First-principles data

## Pb3Ge8C (space group Pm)
PBE+D3 results
density of states within about 0.4 eV of the Fermi energy: 0.314 states/eV per atom

## Nb4AsP3 (space group C2, monoclinic)
DFT (LDA) results
density of states within about 0.4 eV of the Fermi energy: 0.275 states/eV per atom